DFT results

Formula; Space group; Theory; Remark; Enthalpy of formation [eV atom⁻¹]
MoW₄; R3̄m; PBEsol; -; 0.0
GeTiW; P6̄2m; PBE; doubtful: it includes the strain energy of another functional's geometry; -0.2
Zr2S3Se; P3m1; LDA; doubtful: it includes the strain energy of another functional's geometry; -1.6
AlMoPt₂; Pmm2; r2SCAN; -; -0.5